Simulation summary

Within HLE17, Mg1 S3 Sn1 [R3̄] is found to have a mean electron effective mass of 0.20 m_e.
Within GGA-PBEsol, F4 Ga1 K1 [P4/mmm] is found to have a mean electron effective mass of 0.52 m_e.
Within GGA-PBEsol, ZnSiN2 [I-42d] is found to have a mean electron effective mass of 0.35 m_e.
Sr4SbPBr2 [I-4m2] was studied in r2SCAN meta-GGA, where its mean electron effective mass equals 0.40 m_e.
Within r2SCAN meta-GGA, Ge1 Mg4 O8 Sn1 [F4̄3m] is found to have a mean electron effective mass of 0.33 m_e.
InAl4P5 [I-4] was studied in r2SCAN meta-GGA (remark: doubtful), where its mean electron effective mass equals 0.33 m_e.
Within GGA-PBEsol, As2 K1 Rb1 Zn2 [P3̄m1] is found to have a mean electron effective mass of 0.04 m_e.
Within r2SCAN meta-GGA, Na1 S1 Tl1 [P3m1] (remark: doubtful) is found to have a mean electron effective mass of 0.25 m_e.
At3 Ca1 Cs1 [P6₃/mmc] was studied in HLE17, where its mean electron effective mass equals 1.07 m_e.
Bi1 Cs1 F6 Hg1 [P3] was studied in GGA-PBEsol, where its mean electron effective mass equals 1.97 m_e.
Ag1 Cs1 Mg1 Se2 [Cmme] was studied in r2SCAN+D3(BJ) (remark: doubtful), where its mean electron effective mass equals 0.39 m_e.
Within GGA-PBEsol, Cu2 Mg1 Se4 Si1 [I4̄2m] is found to have a mean electron effective mass of 0.11 m_e.
RbCs2As [Fm-3m] was studied in r2SCAN meta-GGA, where its mean electron effective mass equals 0.19 m_e.
Within PBEsol+D3(BJ), BaMgOS [P63mc] is found to have a mean electron effective mass of 0.30 m_e.
Cu2 Ga1 Lu1 S4 [I4̄] was studied in MVS, where its mean electron effective mass equals 0.33 m_e.
Within GGA-PBEsol, Ge6 S2 Se1 Te3 [Cm] is found to have a mean electron effective mass of 0.17 m_e.